formula	space group	theory	remark	result
BaAl$_{2}$As$_{2}$	P2$_{1}$/c	HSE06 + SOC	-	undoped conductivity over relaxation time (best conducting, 900 K) 0.0012 ×10¹⁸ per Ω m s; undoped conductivity over relaxation time (second, 900 K) 0.00087 ×10¹⁸ per Ω m s; undoped conductivity over relaxation time (third, 900 K) 0.00061 ×10¹⁸ per Ω m s
Sr$_{4}$SnTe$_{5}$	I4/mmm	r²SCAN + SOC	The undoped crystal's own electrons and holes change the coefficient by 10 μV/K or more up to 10¹⁸ per cm³ at 900 K, and the second set's often at heavier doping and lower temperature too. Those values hang on the gap, and on giving electrons and holes the same relaxation time. r2SCAN usually makes a gap too narrow. HSE06 gives these bands a gap of 1.08 eV	undoped conductivity over relaxation time (600 K) 0.0017 ×10¹⁸ per Ω m s; undoped conductivity over relaxation time (900 K) 0.048 ×10¹⁸ per Ω m s